amorphous SiO2 with 4.1 OH per nm², C atom (in C3H6O; bonded to 3 H and C; C-C 1.51 Å) of reacted acetone (inserted into a surface Si-O bond), coverage 0.69 per nm² by r2SCAN ΔSCF on r2SCAN+rVV10 geometries (remark: not checked against measurements; one small patch, and a learned potential made the glass; the surface is metastable, as it has a lower form; other products may be lower) -> core-level C 1s binding-energy shift (relative to C bonded to 3 H and C in gaseous acetone) -0.69 eV, initial-state part of the C 1s shift (relative to C bonded to 3 H and C in gaseous acetone) 0.22 eV, final-state (screening) part of the C 1s shift (relative to C bonded to 3 H and C in gaseous acetone) -0.91 eV